First-principles data

At the AM05 level, CuY (Pm-3m) shows a volume of 20 Å³/atom.

At the r2SCAN+D3(BJ) level, a 2D slab of GeSe8Sn3 (P-3m1) (2 layers) shows an electron affinity of 5.6 eV.

According to PBEsol, a (11-20)-oriented surface of CdMgS4Zn2 (P3m1) (7.8 Å film) has a mean distance to the nearest neighbour of 2.316 Å, a distance between the film's outermost nuclei of 6.521 Å and a shortest distance between two atoms of 2.240 Å.

At the PBEsol level, a (11-20)-oriented surface of LiS2Sc (P-6m2) (17.4 Å film) shows an electron affinity of 3.8 eV.

At the MACE-MPA-0 (machine-learned potential) level, Cu3InO2 (R-3m) shows a volume of 16 Å³/atom.

At the PBEsol level, a (11-20)-oriented surface of PbSSeSn (R3m) (8.4 Å film) shows a mean distance to the nearest neighbour of 2.694 Å, a distance between the film's outermost nuclei of 6.454 Å and a shortest distance between two atoms of 2.626 Å.

According to PBEsol, a (110)-oriented surface of BaF4Zn (Cmc21) (8.0 Å film) has a mean distance to the nearest neighbour of 2.075 Å, a distance between the film's outermost nuclei of 7.167 Å and a shortest distance between two atoms of 1.950 Å.

At the MACE-MPA-0 (machine-learned potential) level, AsCaFe2P (I4mm) shows a bulk modulus of 98 GPa.

According to vdW-DF, vanadium substituting for Cr in CrSi2 (I4/mmm) (1 in 9) (remark: doubtful) has a density of states within about 0.4 eV of the Fermi level of 0.216 states/eV per atom.

According to PET-MAD-S 1.6 (machine-learned potential), a neutral interstitial H atom (H_i) in S8Sn3W (R-3m) (24-atom cell, from the pure elements) has a defect formation energy of 0.2 eV.

According to HSE06@PBE, a (11-20)-oriented surface of STeZn2 (R3m) (8.2 Å film) has an electron affinity of 3.4 eV.

According to PBE, a (11-20)-oriented surface of hexagonal La2O2S (8.1 Å film) has an ionization energy of 4.2 eV.

At the r2SCAN+rVV10 level, a neutral missing Cu atom (V_Cu) in Al5CuMoW (P4/mmm) (32-atom cell, from the pure elements) (remark: doubtful: it includes the strain energy of another functional's geometry) shows a defect formation energy of 1.6 eV.

At the r2SCAN level, a neutral Si vacancy in α-ZrSi (Pnma) (32-atom cell) shows a density of states within about 0.4 eV of the Fermi level of 0.417 states/eV per atom.

According to LDA, Hg substituting for Al in In2GaAlP4 (P3m1) (1 in 4) (remark: doubtful: it includes the strain energy of another functional's geometry) has a substitution energy of 2.0 eV.

According to PBEsol, the (010) surface of Cd4SSe3 (Cm) (8.5 Å film) has a mean distance to the nearest neighbour of 2.536 Å, a distance between the film's outermost nuclei of 6.900 Å and a shortest distance between two atoms of 2.447 Å.

At the rigid-ion Morse (force field) level, Mg4O5Zn (I4/mmm) shows a lowest optical phonon at the zone centre (negative if imaginary) of 127.5 cm⁻¹.

At the LAK level, a (110)-oriented surface of AlSb (F-43m) (10.9 Å film) shows an electron affinity of 4.1 eV. When it is measured, the electron affinity is 3.65 eV (single crystal, (110) face, photoelectric threshold minus gap).

At the PBEsol level, a (100)-oriented surface of In2SSe (Pmn21) (8.2 Å film) (remark: doubtful: it includes the strain energy of another functional's geometry) shows a surface energy of 0.5 J/m2.

According to r2SCAN, a thin (11-20)-oriented layer of AlNi (about 8 Å thick ({110} on the underlying cubic axes), with Ga for the outermost Al) has a work function of 4.5 eV.

At the PBE level, a (100)-oriented surface of GeNi2Si (P21) (13.8 Å film) shows a calculated band gap of 0.0 eV.

At the PW91 level, Cd substituting for In (Cd_In) in F4InNa (R-3m) (1 in 4) (remark: doubtful: it includes the strain energy of another functional's geometry) shows a substitution energy of 3.8 eV.

According to PBEsol, Ni substituting for Si in 3R-CaSi2 (R-3m) (under -1.2% of biaxial strain in the (0001) plane, 1 in 32) has a lattice constant a of 3.764 Å, a lattice constant c of 15.70 Å, a mean distance from the doped site to its 3 nearest neighbours of 2.245 Å and a change in volume per atom of -0.315 %.

According to HSE06, a (11-20) film of CaAl2Si2 (about 8 Å thick, with Sr for the outermost Ca) has a calculated smallest direct gap of 1.080 eV.

At the PBEsol level, K2NiF6 (Fm-3m) shows a mean electronic relative permittivity of 2.418.

At the PET-OMAD-S (machine-learned potential) level, a (001)-oriented surface of PtSn4 (Ccce) (6.4 Å film) shows a surface energy of 0.8 J/m2.

At the LDA level, N3NbTi2 (P-1) shows a lattice constant a of 2.996 Å, a lattice constant b of 5.192 Å and a lattice constant c of 7.928 Å.

According to GW (G0W0 from PBE), monoclinic Ag2CO3 has a calculated band gap of 1.8 eV. Experimentally, it has a band gap of 2.5 eV (monoclinic).

According to HSE06, In substituting for Zn (In_Zn) in CdMgTe3Zn (P3m1) (1 in 4) (remark: doubtful) has a calculated widest gap near the Fermi level of 0.997 eV, a net spin moment of the cell of 0.000 μB and a largest spin moment on one atom of 0.000 μB.

At the PBEsol level, a neutral missing O atom (V_O) in anatase-type O2Zr (I41/amd) (30-atom cell) shows a calculated widest gap near the Fermi level of 3.080 eV and a calculated gap between filled and empty levels of 0.724 eV. As measured, undoped O2Zr (phase not stated) has a band gap of 5.8 eV.

At the PET-OMat-S (machine-learned potential) level, As5Fe3NiSb3 (Pm) shows a volume of 18 Å³/atom.

According to PBE, a thin (10-10)-oriented layer of NTa (about 8 Å thick, with Nb for the outermost Ta) has a mean distance to the nearest neighbour of 2.092 Å, a height between the outermost atoms of 5.651 Å and a distance from a replaced site to the nearest atom of the rest of the film of 2.076 Å.